First-principles data

We ran r2SCAN+D3(BJ) on CoAsO4 [No. 12] (+2.4% equibiaxial strain in (100), other strain components zero) (remark: without LO-TO splitting) and found that its highest zone-center phonon is 653 cm⁻¹.

We ran GGA-PBEsol on ordered ZnS0.5Se0.5 [No. 122] ((110) plane strained biaxially by +0.5%) (remark: without LO-TO splitting) and found that its highest zone-center phonon is 311 cm⁻¹.

We ran LDA on PNO [No. 9] (remark: without LO-TO splitting) and found that its highest zone-center phonon is 1257 cm⁻¹.

When In5As4Sb [I-4m2] (+2.4% uniaxial strain along [001]) is calculated with PET-OMAD-S+D3(BJ) (machine-learned potential) (remark: without LO-TO splitting), the highest zone-center phonon is 225 cm⁻¹.